First-principles data

When a Ga adatom on Ir(111) is calculated with r2SCAN+rVV10, the shortest distance to an Ir atom at the transition state of the lowest-barrier hop is 2.46 Å, the vertical distance above the clean surface's outermost atom at the saddle of the minimum-barrier hop is 2.05 Å, the QTAIM (Bader) charge at the saddle point of the lowest-barrier hop is 0.50 e and the absolute value of the Hirshfeld-projected spin moment on the adatom, easiest-hop TS is 0.00 Bohr magnetons.

We ran HSE06 on interstitial C near the a-Al$_2$O$_3$/a-InGaZn$_4$O$_7$ interface (5.7 Å into the amorphous InGaZn4O7 from interface 2, bonded to 3 O at charge +4, bonded to 1 In + 2 O at charge +2) (remark: one site in one model; one charge is only metastable; includes a wider rearrangement of the stack; not converged with the cell's size; an unsure charge correction; its depth differs with its charge; this method missed its lab check) and found that its E(+4/+3) − E$_V$, with E$_V$ of amorphous InGaZn$_4$O$_7$ is 4.46 eV, its conduction band minimum of amorphous InGaZn$_4$O$_7$ minus the (+4/+3) charge transition level is -1.99 eV, its E(+4/+3) − E$_V$, with E$_V$ of amorphous Al$_2$O$_3$ is 4.72 eV and its conduction band minimum of amorphous Al$_2$O$_3$ minus the (+4/+3) charge transition level is 0.72 eV.